## Al3ZnPa2 (space group P63/mmc, hexagonal)
r2SCAN meta-GGA results
maximum ρλ over the transport axes: 19.7 ×10⁻¹⁶ Ω m²
transport spin polarization: 18 %

## InZnY2 (space group Fm-3m, cubic)
r2SCAN meta-GGA results
D(E_F): 0.68 per eV per atom

## Pt3Pd4P2 (space group P-1, triclinic)
r2SCAN meta-GGA results
maximum ρλ over the transport axes: 24.1 ×10⁻¹⁶ Ω m²

## C9H11NOS (space group P-1, triclinic)
r2SCAN+rVV10 results
electron effective mass at 17° from the c axis: 38 m0

## NbIr3 (space group P63/mmc)
r2SCAN meta-GGA results
average Bader volume per Nb atom: 11.1 Å³
average Bader volume per Ir atom: 16.1 Å³

## Y6NS5 (space group C2/m, monoclinic)
r2SCAN meta-GGA results
average Bader charge of Y: 1.74 e
average Bader charge of N: -2.13 e
average Bader charge of S: -1.66 e

## NdPt4Ge12 (space group Im-3)
r2SCAN meta-GGA results
formation energy from the elements: -0.39 eV/atom

## Cu3LaGe (space group Cmcm, orthorhombic)
r2SCAN meta-GGA results
σ_abs/V for a small spherical nanoparticle in water at λ = 400–700 nm: 22 μm²/μm³
σ_abs/V for a small spherical nanoparticle in water at λ = 700–1350 nm: 5.2 μm²/μm³